With r2SCAN-L, we obtain for trigonal Al₃PtZr₂ [No. 156] a density of states within about 0.2 eV of the Fermi level of 0.724 states/eV per atom.
With DFT (LDA), we obtain for rhombohedral barium stannate [No. 167] (remark: doubtful: it includes the strain energy of another functional's geometry) a formation energy of -2.66 eV per atom.
Calculations on tetragonal RhTaTi₂ [No. 123] with DFT-r2SCAN yield a lattice constant a of 3.096 Å, a lattice constant c of 6.675 Å, a density of 9.850 g/cm³ and a mean distance to the nearest neighbour of 2.721 Å.
Calculations on monoclinic AlGa₃N₂As₂ [No. 8] with r2SCAN+D3(BJ)+SOC yield a density of states within about 0.2 eV of the Fermi level of 0.037 states/eV per atom.